Task: estimate the GLLB-SC result for a Cd(Hg)^{0} center in trigonal CdHgZnS3 (P3m1, No. 156) (cell size N_atoms = 24).
Answer: calculated largest Eg near the Fermi energy 1.580 eV and calculated E_LUMO − E_HOMO 1.580 eV

Task: estimate the HSE06@PBE result for rhombohedral ordered In1.5Ga0.5O3 (R3, No. 146).
Answer: calculated largest Eg near the Fermi energy 2.598 eV and calculated E_LUMO − E_HOMO 2.598 eV